Simulation summary

Within rev-vdW-DF2, the reaction Al(N(CH3)2)(EtCp)* → Al(N(CH3)2)* + (EtCp)* on Al/Co-terminated CoAl(110) (remark: the program warned about an electronic state) is found to have an Al–C distance in the transition state, breaking bond of 3.02 angstrom, a ν_imag of the transition state (magnitude, slab frozen) of 100 cm^-1, a net adsorbate charge at the transition state from Bader analysis of 0.46 e and a zero-point energy contribution to the forward activation barrier of -0.02 eV.